With r2SCAN+U, we obtain for Li4FeRh5O11 (space group P6_3/mmc) (remark: the magnetic order is undecided) a net spin moment of 0.00 μB per atom.

Calculations on Sc2Ge5 (space group P-4m2) with DFT (r2SCAN) yield a net spin moment of 0.00 μB per atom.